Ru3Pt5 (Cmmm) was studied in PET-OMat-S (machine-learned potential), where its incompressibility equals 258 GPa.